Simulation summary

r2SCAN predicts that an O atom (bonded to 2 Ga and 1 Zn; 2.96 Å from the defect) at an O vacancy (charge 0; the missing O was bonded to 2 Ga and 2 Zn; nearest metals Ga at 1.5 Å, Ga at 1.6 Å, Zn at 2.5 Å, Zn at 3.3 Å and Zn at 3.6 Å) in a-InGaZnO₄ at a low density of 5.24 g/cm³ (remark: such values missed their lab check; a learned potential made the glass) has a ¹⁷O quadrupolar coupling constant C_Q of 5.25 MHz and an electric field gradient asymmetry parameter of 0.57.